First-principles data

1. cleavage of the Si–H bond in the silicon cluster model Si(SiH₃)(OH)₂–H by HF in aqueous solution, 3 extra explicit H2O, [etchant] = 1 M, associative pathway: ωB97M-V/SMD//B3LYP-D4 (remark: this method missed its lab check) electronic complexation energy (reactant complex minus separated reactants) -37.2 kJ/mol, electronic energy change from the isolated reactants to the first TS (silicon–fluorine bond formation and hydrogen transfer) -6.0 kJ/mol, electronic energy of the intermediate (IM, adduct) relative to the separated-reactant asymptote -18.4 kJ/mol, electronic energy change from the separated reactants to the second transition state, in which the Si–H bond is cleaved and H is transferred 8.5 kJ/mol, electronic energy of the exit-channel complex relative to the separated-reactant asymptote -120.8 kJ/mol
2. aqueous cleavage of the Si-Si bond of Si(AsH2)(SiH3)(OH)-SiH3 (a cluster model of silicon with arsenic) by water, in neat water with 3 additional explicit waters, direct route without adduct formation: ωB97M-V/SMD//B3LYP-D4 (remark: this method missed its lab check) electronic complexation energy (reactant complex minus separated reactants) -32.6 kJ/mol, electronic energy of the first transition state relative to the separated reactants (Si-O forms, Si-Si breaks and H transfer) 58.7 kJ/mol, relative electronic energy of the bond-cleaved intermediate with a new group on the central atom (separated reactants as zero) 53.1 kJ/mol, electronic energy of the second saddle point (3 H transferred) relative to the separated-reactant asymptote 56.9 kJ/mol, electronic energy of the exit-channel complex relative to the separated-reactant asymptote -121.1 kJ/mol
3. aqueous cleavage of the Hf-O bond of Hf(OH)3-OY(OH)2(H2O) (a cluster model of doped or mixed HfO2) by HCl, 3 additional explicit water molecules, 1 M preassociated etchant, incoming ligand binds to the metal first: ωB97M-V/SMD//B3LYP-D4 (remark: this method missed its lab check; includes the metal's uptake of water; the metal may hold too few waters; forms with a further bridge, which can be much lower, were left out) electronic complexation energy (reactant complex minus separated reactants) -226.7 kJ/mol, electronic energy of the Hf–Cl bond-forming first transition state with respect to the separated reactants -216.2 kJ/mol, ΔE_elec (separated reactants → INT, bond intact, new metal-bound group other than H2O) -235.0 kJ/mol, ΔE(TS2, Hf–O cleavage) relative to separated reactants -160.9 kJ/mol, electronic energy of the exit-channel complex relative to the separated-reactant asymptote -166.0 kJ/mol
4. the aqueous cleavage of the In-N bond of [In(OH)3-NH2]⁻ (a cluster model of InN in an alkali) by acid hydrolysis with H3O⁺, 3 further explicit waters, etchant at 1 mol/L, hydrolysis: ωB97M-V/SMD//B3LYP-D4 (remark: this method missed its lab check; includes the metal's uptake of water; the metal may hold too few waters) electronic complexation energy (reactant complex minus separated reactants) -203.3 kJ/mol, transition-state electronic energy for In–N bond cleavage relative to separated reactants -150.1 kJ/mol, electronic energy of the exit-channel complex relative to the separated-reactant asymptote -177.9 kJ/mol
5. HF₂⁻ attack on cluster-modeled low-k organosilicate (SiF₃-CH₃) in water with Si-C bond rupture, 3 extra explicit H2O, [etchant] = 1 M, associative pathway: ωB97M-V/SMD//B3LYP-D4 (remark: this method missed its lab check) electronic complexation energy (reactant complex minus separated reactants) -19.2 kJ/mol, electronic energy of the Si–F bond-forming first transition state with respect to the separated reactants -25.3 kJ/mol, electronic energy change from the separated reactants to the first intermediate (adduct) -56.9 kJ/mol, electronic energy of the second transition state relative to the separated reactants (Si-F forms and H transfer) -31.3 kJ/mol, electronic energy ΔE of intermediate 2 (adduct) referenced to the free reactants -43.9 kJ/mol, electronic energy of the third transition state relative to the separated reactants (Si-C breaks and 2 H transfers) 45.4 kJ/mol
6. wet chemical oxidation of the Si-Si bond of SiH₂(OH)-Si(OH)₃ (Si cluster model) with aqueous H₂O₂, 3 additional explicit water molecules, 1 M etchant, stepwise oxidation: ωB97M-V/SMD//B3LYP-D4 (remark: this method missed its lab check) electronic complexation energy (reactant complex minus separated reactants) -51.3 kJ/mol, electronic energy of the first transition state (Si–O bond formation with 2 hydrogen transfers) with respect to the isolated reactants 11.3 kJ/mol, electronic energy of the intermediate (IM, adduct) relative to the separated-reactant asymptote 6.8 kJ/mol, electronic energy of the second transition state relative to the separated reactants (Si-O forms, Si-Si breaks, O-O breaks and H transfer) 21.8 kJ/mol, electronic energy of the exit-channel complex relative to the separated-reactant asymptote -647.2 kJ/mol
7. cleavage of the Ge–H bond in the germanium cluster model GeH(GeH₃)₂–H by HF in aqueous solution, 1 M etchant, +3 explicit H2O, direct reaction, no adduct formed: ωB97M-V/SMD//B3LYP-D4 (remark: this method missed its lab check) electronic complexation energy (reactant complex minus separated reactants) -23.1 kJ/mol, electronic energy of the transition state relative to the separated reactants (Ge-F forms, Ge-H breaks and 4 H transfers) 101.1 kJ/mol, electronic energy of the exit-channel complex relative to the separated-reactant asymptote -10.8 kJ/mol
8. Si-Si bond cleavage in Si(SiH₃)F₂-SiH₃ (a cluster model of silicon) by H₃PO₄ in aqueous solution, 3 extra explicit H2O, [etchant] = 1 M, associative pathway: ωB97M-V/SMD//B3LYP-D4 (remark: this method missed its lab check) electronic complexation energy (reactant complex minus separated reactants) -43.4 kJ/mol, electronic energy of the intermediate (IM, adduct) relative to the separated-reactant asymptote -43.9 kJ/mol, electronic energy of the second transition state relative to the separated reactants (Si-Si breaks and 2 H transfers) 36.6 kJ/mol, electronic energy of the exit-channel complex relative to the separated-reactant asymptote -143.3 kJ/mol
9. peracetic acid oxidation of the Ge-H bond of the germanium model cluster GeH(GeH₃)F-H in water, 3 additional explicit water molecules, 1 M etchant, stepwise oxidation: ωB97M-V/SMD//B3LYP-D4 (remark: this method missed its lab check) electronic complexation energy (reactant complex minus separated reactants) -32.6 kJ/mol, electronic energy of the intermediate (IM, adduct) relative to the separated-reactant asymptote -34.7 kJ/mol, electronic energy of the exit-channel complex relative to the separated-reactant asymptote -423.5 kJ/mol
10. the aqueous cleavage of the Si-N bond of Si(OH)3-NHSiH3 (a cluster model of silicon nitride) by water (helped by NH3), 3 further explicit waters, etchant at 1 mol/L, associative path: ωB97M-V/SMD//B3LYP-D4 (remark: this method missed its lab check) electronic complexation energy (reactant complex minus separated reactants) -50.0 kJ/mol, electronic energy of the Si–O bond-forming first transition state with respect to the separated reactants -13.0 kJ/mol, electronic energy change from the separated reactants to the first intermediate (adduct) -19.0 kJ/mol, electronic energy of TS2 (H transfer) relative to the separated reactants -14.3 kJ/mol, electronic energy ΔE of intermediate 2 (adduct) referenced to the free reactants -41.1 kJ/mol, ΔE(TS3, H transfer) relative to isolated reactants -11.0 kJ/mol
11. hydrolytic Si–Si cleavage by solvent water at a SiH(OH)-Si edge position of the H-passivated Si10 cage mimicking Si(100), in neat water with 3 additional explicit waters, direct route without adduct formation: ωB97M-V/SMD//B3LYP-D4 (remark: this method missed its lab check) electronic complexation energy (reactant complex minus separated reactants) -37.5 kJ/mol, electronic energy of the first transition state relative to the separated reactants (Si-O forms, Si-Si breaks and 2 H transfers) 32.2 kJ/mol, relative electronic energy of the bond-cleaved intermediate with a new group on the central atom (separated reactants as zero) 20.5 kJ/mol, electronic energy of the second saddle point (2 H transferred) relative to the separated-reactant asymptote 42.5 kJ/mol, electronic energy of the exit-channel complex relative to the separated-reactant asymptote -107.8 kJ/mol
12. hydrolytic cleavage of the silicon–oxygen bond of the SiO₂ model compound Si(OSiH₃)₂(OCH₃)-OSiH₃ by H2O in an aqueous medium, associative pathway in pure water, 3 extra explicit H2O: ωB97M-V/SMD//B3LYP-D4 (remark: this method missed its lab check) electronic complexation energy (reactant complex minus separated reactants) -29.9 kJ/mol, electronic energy of the Si–O bond-forming first transition state with respect to the separated reactants -2.7 kJ/mol, electronic energy change from the separated reactants to the first intermediate (adduct) -6.8 kJ/mol, electronic energy of TS2 (H transfer) relative to the separated reactants 22.1 kJ/mol, electronic energy ΔE of intermediate 2 (adduct) referenced to the free reactants 11.7 kJ/mol, ΔE(TS3, H transfer) relative to isolated reactants 14.0 kJ/mol